Computed values

1. VAl$_{13}$ [C2/m]: r²SCAN unscreened free-carrier plasma energy ħω_p 4.44 eV, minimum principal-axis bare plasma energy ħω_p,min 3.57 eV, lowest-energy plasmon 16.35 eV, −ε′/ε″ (633 nm) 0.56, solar absorptance of an opaque sample 23 %, luminous transmittance of a 10 nm thick film 8 %
2. CaAl2As2O7 [R32]: r2SCAN + spin-orbit coupling spin-splitting energy ΔE (VB) 0.00 meV, spin splitting of the conduction band 6 meV
3. Hf$_{2}$ZrIr$_{2}$In$_{3}$ [Amm2]: r²SCAN unscreened free-carrier plasma energy ħω_p 3.38 eV, minimum principal-axis bare plasma energy ħω_p,min 2.16 eV, lowest-energy plasmon 14.87 eV, solar absorptance of an opaque sample 41 %, luminous transmittance of a 10 nm thick film 17 %, width of the hyperbolic frequency range 0.07 eV
4. K$_{4}$Na$_{2}$TeO$_{6}$ [P2$_{1}$/c]: r²SCAN hole mass along an axis tilted 2° from [10$\bar{1}$] 11 m₀, m$_{h}$* (∥ b) 12 m₀, hole mass along an axis tilted 4° from [101] 21 m₀